Simulation summary

crystal & case & theory & remark & ε_vert(+1→0) − E_VBM [eV] & +1 → 0 charge transition level below the conduction band bottom, atoms fixed in the relaxed structure of charge state +1 [eV] & ε_vert(0→-1) − E_VBM [eV] & 0 → -1 charge transition level below the conduction band bottom, atoms fixed in the relaxed structure of charge state 0 [eV] & ε_vert(-2→-3) − E_VBM [eV] & -2 → -3 charge transition level below the conduction band bottom, atoms fixed in the relaxed structure of charge state -2 [eV] \\
\hline
amorphous Si₃N₄ & native N interstitial, arithmetic mean over sites & hybrid DFT (HSE06) & this method missed its lab check in oxides; a learned potential made the glass & 2.62 & 1.68 & 2.84 & 1.37 & 3.23 & 0.92 \\